Simulation summary

r2SCAN+rVV10 gives a van der Waals heterostructure of monolayer MoSe<sub>2</sub> on polar monolayer In<sub>2</sub>S<sub>3</sub> (α-In<sub>2</sub>Se<sub>3</sub> structure) ((2×2)/(√3×√3)R30° supercell, polar layer strained to match, polarization pointing toward MoSe<sub>2</sub> on its tetrahedral side) (remark: not checked against measurements) an interlayer binding energy of 14.60 meV/Å², an interlayer spacing between the facing atomic planes of 3.450 Å and an electron transfer from the polar layer to MoSe2 of 0.02 ×10¹² cm⁻².
LDA predicts that 5L-WSe<sub>2</sub> in the AbA/BcB/AbA/CaC/AbA stacking configuration (atomic planes listed from the bottom, A/B/C for anions and a/b/c for cations) (remark: not checked against measurements; the LDA lacks long-range dispersion) has an interlayer binding energy (per interface) of 12.44 meV/Å².
optB86b-vdW gives a van der Waals heterostructure of monolayer PtS<sub>2</sub> on polar monolayer Ga<sub>2</sub>S<sub>3</sub> (α-In<sub>2</sub>Se<sub>3</sub> structure) (1×1 PtS<sub>2</sub> overlayer on the sixfold side of a 1×1 polar layer strained to match it, polarization directed away from the overlayer) (remark: not checked against measurements) an interlayer binding energy of 21.90 meV/Å², an interlayer spacing between the facing atomic planes of 2.910 Å and an electrostatic potential step (vacuum above minus below) of -1.605 V.
rev-vdW-DF2 predicts that a bilayer of PtSSe (S-Pt-Se from the bottom) on H-MoTe2 sliding from AbA BaC to AbA CbA stacking (sites lettered from the bottom, anions in capitals, strained to a common lattice) (remark: not checked against measurements; sensitive to the choice of valence shells) has an interlayer binding energy (in AbA CbA stacking) of 22.17 meV/Å², a sliding barrier (out of AbA CbA stacking) of 24.31 meV per unit cell, a sliding barrier per area (out of AbA CbA stacking) of 2.199 meV/Å², a sliding barrier (out of AbA BaC stacking) of 23.68 meV per unit cell and a peak interlayer shear stress (out of AbA CbA stacking) of 593 MPa.
optB86b-vdW gives monolayer GaTe in the GaSe structure on polar monolayer α-In<sub>2</sub>Se<sub>3</sub> (1×1 on 1×1 cells, the polar layer strained to fit, the polar layer's dipole away from GaSe-type GaTe, which lies on its sixfold side) (remark: not checked against measurements) an interlayer binding energy of 21.43 meV/Å², an interlayer spacing between the facing atomic planes of 3.010 Å and an electrostatic potential step (vacuum above minus below) of -0.706 V.
optB86b-vdW gives a heterostructure of monolayer BN on polar monolayer CuBiP<sub>2</sub>Se<sub>6</sub> (√7×√7/1×1 supercell, twist angle 19°, polar layer strained to match, its polarization pointing away from BN, which is on its Cu-free side) (remark: not checked against measurements) an interlayer binding energy of 18.57 meV/Å², an interlayer spacing between the facing atomic planes of 3.440 Å and an electrostatic potential step (vacuum above minus below) of -0.120 V.
optB86b-vdW predicts that a heterostructure of monolayer MoS<sub>2</sub> on polar monolayer CuBiP<sub>2</sub>S<sub>6</sub> (MoS<sub>2</sub> (2×2) on the copper side of the polar monolayer (1×1), the latter strained to match and polarized toward the interface) (remark: not checked against measurements) has an interlayer binding energy of 20.96 meV/Å², an interlayer spacing between the facing atomic planes of 3.220 Å and an electrostatic potential step (vacuum above minus below) of 0.193 V.
r2SCAN+rVV10 predicts that a van der Waals heterostructure of monolayer HfSe<sub>2</sub> on polar monolayer Ga<sub>2</sub>Se<sub>3</sub> (α-In<sub>2</sub>Se<sub>3</sub> structure) (1×1 HfSe<sub>2</sub> overlayer on the sixfold side of a 1×1 polar layer strained to match it, polarization directed away from the overlayer) (remark: not checked against measurements) has an interlayer binding energy of 17.51 meV/Å², an interlayer spacing between the facing atomic planes of 3.150 Å and an electron transfer from the polar layer to HfSe2 of -0.76 ×10¹² cm⁻².
rev-vdW-DF2 predicts that parallel-stacked bilayer MoSe<sub>2</sub> along the AbA BcB → AbA CaC sliding path (-2% equibiaxial strain, bottom-up stacking notation, uppercase anions) (remark: not checked against measurements; sensitive to the choice of valence shells) has an interlayer binding energy of 22.69 meV/Å², a sliding barrier of 15.72 meV per unit cell, a sliding barrier per area of 1.742 meV/Å² and a peak interlayer shear stress of 474 MPa.
r2SCAN+rVV10 gives a van der Waals heterostructure of monolayer WSe<sub>2</sub> on polar monolayer Ga<sub>2</sub>Se<sub>3</sub> (α-In<sub>2</sub>Se<sub>3</sub> structure) ((2×2)/(√3×√3)R30° supercell, polar layer strained to match, polarization pointing toward WSe<sub>2</sub> on its tetrahedral side) (remark: not checked against measurements) an interlayer binding energy of 14.84 meV/Å², an interlayer spacing between the facing atomic planes of 3.560 Å and an electron transfer from the polar layer to WSe2 of 0.68 ×10¹² cm⁻².
rev-vdW-DF2 gives a heterostructure of monolayer HfSe<sub>2</sub> on polar monolayer CuInP<sub>2</sub>Se<sub>6</sub> (√3×√3/1×1 supercell, twist angle 30°, polar layer strained to match, its polarization pointing away from HfSe<sub>2</sub>, which is on its Cu-free side) (remark: not checked against measurements) an interlayer binding energy of 18.94 meV/Å², an interlayer spacing between the facing atomic planes of 3.090 Å and an electrostatic potential step (vacuum above minus below) of -0.360 V.
LDA gives an AbA BaB AbA stacked MoSe<sub>2</sub>/MoSe<sub>2</sub>/WSe<sub>2</sub> heterostructure with WSe<sub>2</sub> on top (sites labeled bottom to top, uppercase for anions and lowercase for cations, strained to the same lattice parameter) (remark: not checked against measurements; the LDA lacks long-range dispersion) an interlayer binding energy (per interface) of 13.64 meV/Å².